Simulation summary

When TaRh2 (Cmcm) (-1.2% biaxial strain in the (010) plane) is calculated with SevenNet-l3i5 (machine-learned potential) (remark: without LO-TO splitting), the highest zone-center phonon is 202 cm-1.

We ran MN12-L on CdB2GeO6 (R-3) and found that its theoretical band gap is 4.26 eV.